Calculated properties

We ran r2SCAN on HSE06 geometries on the (Al(Ge) + Si(Ge)) complex in α-quartz GeO2 (charge +1, spin 1, about C1 symmetry, nucleus: Ge with 4 O at 1.71 to 1.86 Å, 1.86 Å from the atom with the most spin) and found that its nuclear quadrupole coupling constant CQ of ⁷³Ge is -48.5 MHz and its net unpaired spin inside the atomic Voronoi polyhedron is -0.013 electrons.